Computed values

Ga2AlPAs2 [C2] / DFT (PBEsol) / mean distance from P to its 4 nearest neighbours 2.372 Å